Calculated properties

| Compound | Symmetry | Case | Method | Result |
|---|---|---|---|---|
| monoclinic Ag2 S1 Sn1 Te2 | No. 9 | - | r2SCAN | magnetic moment per atom 0.00 μB per atom |
| Ti4GaN2 | Cmcm | (130) surface | r2SCAN | electron work function 3.83 eV |